Simulation summary

1. gas-phase dissociation Rh(Me-amd)(CO) → Rh(Me-amd) + CO, Me-amd: N,N'-dimethylacetamidinato: ωB97M-V//ωB97X-D3(BJ) (remark: not checked against measurements; far from the other functionals; a ground state's spin is unsure) BDE at 0 K 2.15 eV
2. the first transition state in the aqueous cleavage of the Si-Ge bond of Si(OSiH3)3-GeH3 (a cluster model of SiGe under its native oxide) by water, 3 further explicit waters, in pure water, associative path; at this point: Si-O forms: B3LYP-D4/C-PCM interatomic distance r(Si-Ge) for the bond to the departing group 2.384 Å, imaginary frequency (absolute value) 66 cm-1, forming Si–O bond distance 2.238 Å, angle between the incoming and leaving groups at the reaction center 86 °
3. cobalt monosilicide [P213, cubic], S replacing Si: RPBE + defect scattering theory (remark: not checked against measurements; only the initial slope, as a whole at.% may add far less; may not be converged with the cell's size) residual resistivity increase per at.% of defects, dilute limit 204 μΩ cm per at.%
4. SiO2 in the amorphous state, reaction Si-O + HBr → Si-Br + H-O of one molecule with one Si-O bond, attack at the Si of one SiO4 unit, 1.6 Å bond taken as typical, leaving O shared by 2 Si with a bridging angle of 165°: r2SCAN on r2SCAN+rVV10 geometries (remark: the same calculation in r2SCAN+rVV10 missed its lab check on reaction energies; a learned potential made the glass; the attacked bond doesn't fully break) energy of reaction from the separated gas molecule and glass, negative when energetically favored 1.54 eV
5. Pca2_1 ZrO2 (010) slab in vacuum (8 cation layers), bulk P along [001], H2O surface density of 2 per 27 Å² on each of the two faces: one-shot HSE06 on r2SCAN+rVV10 orbitals and geometries (remark: the same calculation in r2SCAN+rVV10 missed its lab check) surface energy per unit area (mean of both faces, relative to the crystal and free H2O at 0 K) -0.05 J/m², [E(slab + n H2O) − E(bare slab) − n E(H2O)]/n -1.507 eV
6. tantalum disilicide [P6222, hexagonal], Mn replacing Ta, chemical potentials bounded by the elemental phases or spontaneous vacancy formation, competing compounds not considered: RPBE on r2SCAN geometries (remark: not checked against measurements) solution energy of Mn under Ta-rich conditions, relative to bulk Mn 1.25 eV, solution energy of Mn under Si-rich conditions, relative to bulk Mn -0.08 eV
7. neutral Se atom interacting with a neutral Sb atom in vacuum, lowest-energy state found, separate α and β spatial orbitals: scalar-relativistic r2SCAN ⟨S²⟩ at 1.3 Å 0.76, ⟨S²⟩ at 1.4 Å 0.76, ⟨S²⟩ at 1.5 Å 0.76, ⟨S²⟩ at 1.6 Å 0.76, ⟨S²⟩ at 1.8 Å 0.76, ⟨S²⟩ at 2 Å 0.76
8. gas-phase oxidative addition RhCp + H2 → RhH2Cp: r2SCAN-D4 on a saddle from the learned potential OrbMol-v2 (remark: not checked against measurements; DFT didn't confirm this saddle) transition-state electronic energy relative to the separated reactants (triplet path, step 1 of 2) -1.2 kJ/mol, transition-state electronic energy relative to the separated reactants (triplet path, step 2 of 2) -90.9 kJ/mol
9. CH2/hydroxylated α-Al2O3(0001), bridging OH density 15.3 nm⁻², undissociated, 0.73 molecules/nm²: r2SCAN+rVV10 (remark: at best metastable, as a reacted form is lower in r2SCAN+rVV10) net atoms-in-molecules (Bader) charge on the adsorbate -0.11 e, adsorbate-induced shift of the vacuum level 0.43 eV, modulus of the adsorbate's Hirshfeld-projected spin magnetic moment 0.00 μB
10. monoclinic HfO2 [P21/c], C on O's site, on the 4e site with 3 Hf + 1 O neighbours at a mean 2.19 Å, in the growth that favours it most, with chemical potentials relative to the elements of 0 eV for C and -4.62 eV for O: r2SCAN with HSE06 band edges (remark: not checked against measurements) formation energy in the +3 charge state with the Fermi level at the valence band maximum -3.71 eV, formation energy in the +1 charge state with the Fermi level at the valence band maximum 1.72 eV, formation energy in the 0 charge state with the Fermi level at the valence band maximum 4.60 eV, formation energy in the -1 charge state with the Fermi level at the valence band maximum 7.74 eV, formation energy in the -2 charge state with the Fermi level at the valence band maximum 11.30 eV
11. the reaction Al(N(CH3)2)(iPr-amd)* → Al(N(CH3)2)* + iPr-amd* on Al/Ni-terminated NiAl(110), iPr-amd: N,N'-diisopropylacetamidinate: RPBE//rev-vdW-DF2 (remark: the saddle has no imaginary mode on a rigid slab; DFT didn't follow the whole path) reaction barrier measured from the adsorbed reactant 1.68 eV
12. surface step CH3CN* + O* → CH2CN* + OH* on the (110) face of tungsten: rev-vdW-DF2 (remark: not checked against measurements) reaction energy at infinite separation of the adsorbed species 1.59 eV
13. gas-phase dissociative electron attachment e⁻ + Mg(OH)(OEt) → Mg(OH)⁻ + OEt: CCSD(T)//ωB97X-D3(BJ) (remark: not checked against measurements; a structure keeps a stray imaginary mode) thermodynamic threshold energy at 0 K 3.00 eV
14. fluorine incorporated in place of oxygen in an amorphous In-Ga-O network (In-to-Ga ratio of 3 to 1), O site, original bond lengths 1.97 Å (Ga) and 2.12, 2.19, 2.32 Å (In), Fermi energy at the CBM, relative to ½F2 and ½O2: HISS (remark: a learned potential made the glass; not checked against measurements; one site in one model) E^f (q = +1) -1.29 eV, E^f (q = -1) 0.67 eV
15. an interstitial O2 molecule in amorphous In-Zn oxide (In:Zn = 1:1), charge 0, as a triplet O2 molecule, with O bonded to no metal, and O bonded to no metal: r²SCAN (remark: a learned potential made the glass) r(O–O) 1.223 Å, highest harmonic wavenumber of the defect with the host atoms frozen 1450 cm-1, mean q_Bader of that O -0.12 e
16. melt-quenched amorphous InGaZnO4 (quench rate 3 K/ps), O atom (bonded to 1 In, 1 Ga and 2 Zn at 1.88 to 2.29 Å), non-defective cell, melt-quench realization 3: HSE06 on r2SCAN geometries (remark: such values missed their lab check; a learned potential made the glass) C_Q (e²qQ/h) of ¹⁷O 3.81 MHz